DFT results

[HSE06 on r²SCAN geometries] ZnO:Lu (P63mc, [Lu] = 1.2×10²¹ cm⁻³, 2.78% of Zn sites), periodic neutral impurities, r2SCAN lattice of the undoped host, spin-orbit coupling neglected (remark: this method missed its lab check): Fermi level above the valence band edge = 3.618 eV, rise of the absorption edge = 1.249 eV, optical effective mass of the electrons = 0.439 m_e, unscreened plasma energy = 1.92 eV
[TASK on r²SCAN+rVV10 geometries] short-circuited Mo(110)/Hf₀.₅Zr₀.₅O₂(001)/Mo(110) capacitor with a polar Pca2_1 film, single-domain ordered-alloy slab with 10 cation planes, bcc molybdenum strained to fit it, atomically abrupt interfaces, polarization measured from the cubic fluorite structure (remark: the same calculation in r2SCAN+rVV10 missed its lab check; includes any change in the interface's bonding): change in the electron barrier on polarization switching (pointing away from the electrode minus toward it) = 0.20 eV
[ωB97M-V//r²SCAN+rVV10] (2×1)-reconstructed Si₀.₅Ge₀.₅(100) with each dimer atom capped by one Cl, reaction Cl* + SiHCl3 → H* + SiCl4, 1.22 nm² of surface per supercell (remark: r2SCAN+rVV10 missed its lab check on barriers; one random arrangement of the alloy): activation barrier (from the adsorbed state) = 1.94 eV, transition-state energy (relative to the separated reactants) = 1.61 eV
[optB88-vdW//rev-vdW-DF2] Hf(HBr)NBr on the Hf/N-terminated (100) surface of HfN (remark: the same calculation in rev-vdW-DF2 missed its lab check; the program warned about an electronic state): formation energy (against Hf(s), HBr(g), NH3(g) and H2(g)) = -3.42 eV
[rev-vdW-DF2 on r²SCAN+rVV10 geometries] H-containing amorphous SiBCN (8 at.% H, simulated as Si₂₈B₂₄N₅₄C₈H₁₀), reaction Si-C + NH3 → Si-NH2 + H-C of one molecule with one Si-C bond, typical-bond average, N = 3 (remark: barely checked against measurements; the glass is a bond-switching model; this glass's gap and easiest reactions may be those of defects; probably about 0.2 eV too low, to judge by coupled cluster on molecules; many such bonds gave no path; at some sites the attacked bond doesn't fully break; the search may have missed a lower form; at some sites a higher saddle may lie on the way; at some sites the H passes by way of another atom; at some sites it includes the molecule's move from another atom, where it may react more easily): activation barrier (from the molecule's lowest state beside the bond) = 2.71 eV
[r²SCAN on r²SCAN+rVV10 geometries] pristine am-Al₂O₃ surface, Si atom (in Cl2Si; bonded to 2 Cl, and to 2 O of the surface) of reacted SiCl4 (split into Cl2Si (on O) and 2 × Cl (on Al)), surface concentration Γ = 0.90 nm⁻² (remark: one small patch, and a learned potential made the glass; other products may be lower): Bader charge of Si (ground state) = 3.05 e, Bader charge of Si (with the core hole, counting its charge) = 2.86 e, adsorbate's gain of Bader electrons with the core hole (which overstates the charge transfer) = 0.40
[DD-PBE0 on HSE06 geometries] monoclinic HfO₂ [No. 14], vacancy-La pair (Va_O–La_Hf), charge -2, spin 1/2, on the O site with 3 Hf at a mean 2.08 Å, about C1 symmetry, nucleus: Hf with 6 O at 2.13 to 2.44 Å, with the most spin: net spin on the atom (in its Voronoi cell) = 0.372 electrons
[LAK on r²SCAN geometries] amorphous phase of In-Ga-Zn-O with 1:4:1 cation stoichiometry, Ga atom (neighbours O at 1.81, 1.85, 1.87 and 1.90 Å; nearest metal Ga at 3.19 Å; 6.79 Å from the defect) at an O vacancy holding one H (charge 0; as H on metal; the missing O was bonded to 1 In, 2 Ga and 1 Zn; nearest metals Ga at 1.8 Å, Zn at 2.1 Å, In at 2.3 Å, Ga at 2.5 Å and Ga at 3.5 Å) (remark: not checked against measurements; a learned potential made the glass; it may ionize in a larger cell; the isotropic part lacks core polarization; this form is never the stable one in HSE06): isotropic ⁶⁹Ga hyperfine coupling = 194 MHz, principal ⁶⁹Ga hyperfine value (smallest in size) = 189 MHz, principal ⁶⁹Ga hyperfine value (middle in size) = 190 MHz, principal ⁶⁹Ga hyperfine value (largest in size) = 202 MHz